1. SbAsSe4 (space group P2_1): r2SCAN+rVV10 formation enthalpy -0.2 eV/atom
2. Fe5O8 (space group Pmna): r2SCAN+U calculated direct band gap 0.50 eV